First-principles data

formula & method & remark & thermodynamic threshold energy at 0 K [eV] \\
\hline
the gas-phase dissociative ionization e⁻ + BrF4 → BrF3 + F⁺ + 2 e⁻ & CCSD(T)//ωB97X-D3(BJ) & not checked against measurements & 18.31 \\